| Formula | Space group | Case | Functional | Result |
|---|---|---|---|---|
| tetragonal In2 Ta1 Ti3 | P4/mmm | at 7.5 GPa | r²SCAN | lattice parameter along the a axis 3.259 Å; c 9.885 Å; D_calc 8.765 g/cm3; mean nearest-neighbour distance 2.810 Å; shortest Ta–neighbor distance in the first coordination shell 2.745 Å; longest center-to-vertex distance in the Ta coordination polyhedron 2.745 Å |
| AlB2-type ScZn2 | - | - | r²SCAN | lattice parameter along the a axis 4.306 Å; c 3.196 Å; D_calc 5.686 g/cm3; mean nearest-neighbour distance 2.642 Å; minimum distance from Zn to any other atom 2.486 Å |